Simulation summary

- Nb5Ge3B (space group P63/mcm), (10-10) surface: r²SCAN specific surface energy 1.99 J m-2
- HfAgGa (space group P-6m2): r²SCAN V/N 17.8 Å^3/atom
- ilmenite-type LiNbO3 (space group R-3): DD-RSH-CAM with spin-orbit coupling computed DD-RSH-CAM minimum direct gap minus fundamental gap 0.00 eV
- LaNi4Zn8 (space group I4/mmm, tetragonal): r²SCAN ρ_calc 8.04 g/cm3, signed distance to the hull of all other phases (positive above) 42 meV per atom, energy of cohesion 2.91 eV/atom, density of states at the Fermi level 0.61 per eV per atom
- In18Mo2SeO36 (space group P-3, trigonal): HSE V/N 12.1 Å^3/atom
- HgCN2 (space group P21/c): HSE computed bandgap 3.22 eV
- CaCu5-type YCu5: r2SCAN, from the Fermi surface average Drude plasma frequency 5.91 eV
- Zr3SiO8 (space group I-42m, tetragonal): G₀W₀@r2SCAN computed fundamental band gap from G₀W₀ 6.15 eV
- Ta2Se3 (space group P21/m), (10-1) surface: r2SCAN+rVV10 specific surface energy 0.33 J m-2
- (001)-oriented Mg3Al4Ir(HPO4)4(PO4)4·8H2O surface (space group P1, triclinic): r²SCAN (remark: may be polar) specific surface energy 0.65 J m-2
- HfTiIr (space group Imma): r²SCAN V/N 17.2 Å^3/atom
- (100)-oriented Ni7Pt surface (space group Fm-3m, cubic): r²SCAN specific surface energy 2.43 J m-2
- (001)-oriented ordered CuInSe0.5S1.5 surface (space group C2, monoclinic): r2SCAN+rVV10 specific surface energy 0.65 J m-2
- ordered BeGeAs1.5P0.5 (space group C2, monoclinic): HSE computed smallest valence-to-conduction band separation at the same k-point 1.68 eV, computed energy gap including spin-orbit interaction 1.22 eV
- Mg3ZnS4 (space group P-43m): DD-RSH-CAM with spin-orbit coupling computed bandgap 5.11 eV
- (10-11)-oriented GdNi5 surface (space group P6/mmm, hexagonal): r²SCAN specific surface energy 2.14 J m-2
- NiPdSi2 (space group P21/m, monoclinic), Li interstitial defect: r²SCAN binding energy (BE) of one additional Li atom -0.62 eV, voltage for inserting one lithium atom -0.62 V, partial atomic volume of a single added Li atom 11.1 Å³, Δμ_tot of the cell upon incorporation of a single Li atom 0.00 μB
- (001)-oriented CaSc2Rh3 surface (space group P4/mmm, tetragonal): r²SCAN specific surface energy 1.19 J m-2
- (010)-oriented Y5P4Se surface (space group Immm, orthorhombic): RPBE energy of nitrogen adsorption with the revised Perdew–Burke–Ernzerhof (RPBE) functional 0.61 eV
- Ruddlesden-Popper strontium orthotitanate: an optimally tuned hybrid (PBE-based, with a spin-orbit correction) computed E_g^dir − E_g (optimally tuned hybrid) 0.16 eV
- NiV2S4 (space group P-3m1, trigonal): r2SCAN+U+rVV10 ρ_calc 4.20 g/cm3, density of states at the Fermi level 0.15 per eV per atom
- (210)-oriented ScMoSi surface (space group Pnma, orthorhombic): r²SCAN specific surface energy 1.99 J m-2
- GdCdIn2 (space group Cmcm), (010) surface: r²SCAN work function 4.05 eV
- Y3PTe3 (space group P21/m): r2SCAN+rVV10 ρ_calc 5.29 g/cm3, signed distance to the hull of all other phases (positive above) 66 meV per atom, energy of cohesion 5.12 eV/atom, density of states at the Fermi level 0.10 per eV per atom